compound, space group, functional, modulus of elasticity in shear [GPa], Young's modulus of elasticity [GPa]
Be2 Ir1 Pt1, #225, r²SCAN, 137, 349
C1 Mo1 Ta1, #62, r²SCAN, 162, 408
Be15 Pt8 Ta6, #225, r²SCAN, 129, 323
Ti4Cu2O, Fd-3m, r²SCAN, 88, 224
La2Y2O5(O2), C2/m, r²SCAN, 50, 134
pyrochlore Y2Hf2O7, #227, r²SCAN, 103, 260
ZnGa2GeP4, I-42m, r²SCAN, 57, 140
TiRhAs, Pnma, r²SCAN, 82, 216
Ga4 N1 Ni8, #123, r²SCAN, 57, 156
Ru2 Si2 Y1, #139, GGA-PBEsol, 83, 213
In2TeO6, P321, r²SCAN, 68, 180
Be1 Ge2 Hf3 V3, #189, GGA-PBEsol, 102, 252
As8 Be3 Ge4 Zn1, #81, r²SCAN, 54, 131
Cd2 In3 O12 Sn3, #199, r²SCAN, 56, 151
Al3 Mg2 Na3 S10 Zn2, #122, r²SCAN, 18, 48
Fe4 Sb4 Ta3 Ti1, #215, r²SCAN, 89, 228
B2 O7 Si1 Sr2, #113, r²SCAN, 85, 213
Si1 W1 Zr1, #189, GGA-PBEsol, 97, 251
Ti3GaC, Cmcm, r²SCAN, 115, 278
Nb2IrBe2, Immm, GGA-PBEsol, 102, 264
Mn3 N1 Ta3, #109, r²SCAN, 137, 323
delafossite CuGaO2, #166, r²SCAN, 66, 177
C2 Ta1 W1, #187, r²SCAN, 220, 544
Al1 Cu1 Mg2 S4, #31, r²SCAN, 26, 69